We ran DFT-HSE06 on interstitial Cr in rhombohedral Bi2Se3 (space group R-3m) (remark: this charge state isn't settled) and found that its Cr–Se nearest-neighbour bond length for charge +3 is 2.61 angstrom and its Cr–Se nearest-neighbour bond length for charge +2 is 2.64 angstrom.